First-principles data

DD-RSH-CAM gives interstitial Fe in rhombohedral YOF (R-3m) (remark: further charges may be stable) a transition level above valence band (+4/+2) of 2.07 eV, a transition level below conduction band (+4/+2) of 6.46 eV, a transition level above valence band (+2/+1) of 5.14 eV, a transition level below conduction band (+2/+1) of 3.40 eV, a transition level above valence band (+1/0) of 7.51 eV and a transition level below conduction band (+1/0) of 1.03 eV. DD-RSH-CAM predicts that an As-on-Ga antisite defect in GaAl2As3 (Cc) has a transition level above valence band (+2/+1) of 0.74 eV, a transition level below conduction band (+2/+1) of 1.42 eV, a transition level above valence band (+1/0) of 1.15 eV, a transition level below conduction band (+1/0) of 1.01 eV, a transition level above valence band (0/-1) of 2.10 eV and a transition level below conduction band (0/-1) of 0.06 eV. HSE gives F on O's site next to interstitial H in β-Ga2O3 (C2/m) a transition level above valence band (+2/0) of 3.84 eV and a transition level below conduction band (+2/0) of 0.34 eV. r2SCAN+rVV10 with HSE06 band edges gives Al-site Mg in ordered AlSb0.5As0.5 (I-42d) a transition level above valence band (0/-1) of 0.04 eV and a transition level below conduction band (0/-1) of 1.79 eV. HSE gives Cu on Mg's site in CsMgH3 (R-3m) (site 6c at 0 0 0.38) (remark: further charges may be stable) a transition level above valence band (+3/+2) of 0.55 eV, a transition level below conduction band (+3/+2) of 3.12 eV, a transition level above valence band (+2/+1) of 0.64 eV, a transition level below conduction band (+2/+1) of 3.03 eV, a transition level above valence band (+1/-1) of 2.34 eV and a transition level below conduction band (+1/-1) of 1.34 eV. PBE0 gives the Sn-C pair (Sn_Hf–C_O) in monoclinic hafnium oxide a transition level above valence band (+4/+2) of 2.85 eV and a transition level above valence band (+2/-2) of 3.40 eV. r2SCAN+rVV10 with HSE06 band edges gives a Zn-on-Ga antisite defect in defect chalcopyrite zinc gallium telluride (2c site (0, 0.5, 0.25)) a transition level above valence band (0/-1) of 0.05 eV and a transition level below conduction band (0/-1) of 1.76 eV. r2SCAN+rVV10 with HSE06 band edges gives Mn on Sn's site in MgHgSn2As4 (I-4) (site 2b at 0 0 0.5) (remark: further charges may be stable) a transition level above valence band (0/-1) of 0.04 eV and a transition level below conduction band (0/-1) of 0.41 eV. HSE predicts that Y-site Zr in yttrium oxytelluride (I4/mmm) (remark: further charges may be stable) has a transition level above valence band (+1/0) of 1.58 eV and a transition level below conduction band (+1/0) of 0.07 eV. HSE predicts that Sn-site Sb in ordered Sn0.75Ge0.25O2 (Immm) (Wyckoff position 2a (0, 0, 0)) has a transition level above valence band (+1/0) of 2.87 eV and a transition level below conduction band (+1/0) of 0.02 eV. r2SCAN with HSE06 band edges gives N on O's site in Ba3SrZn2W2O12 (R3m) (site 9b at 0.17 0.83 0.08) a transition level above valence band (+3/+2) of 1.05 eV and a transition level below conduction band (+3/+2) of 3.44 eV. HSE gives O-site F in Ga2Si2O7 (P21/c) (atomic position 4e: 0.3, 0.51, 0.15) a transition level above valence band (+1/-1) of 4.94 eV and a transition level below conduction band (+1/-1) of 0.89 eV.